Simulation summary

According to r²SCAN on r²SCAN+rVV10 geometries, a surface Hf atom (bonded to 8 O; 4.2 Å below the adsorbate-free surface's top heavy atom) beside reacted F2 (split into 2 × F (on Hf)) on hydroxylated monoclinic HfO2(001), with 7.6 bridging OH per nm² (coverage 0.95 per nm²) (remark: other products may be lower) has a Bader charge on Hf in the ground state of 2.65 e and an atoms-in-molecules (AIM) charge on Hf with the core vacancy present and its charge counted of 2.80 e.